Computed values

PBEsol gives Sc5In2N7 in C2/m (C2/m configuration, 33% heteroatomic pairs) an energy relative to the C2/m order with 38% unlike pairs of -0.232 meV/atom.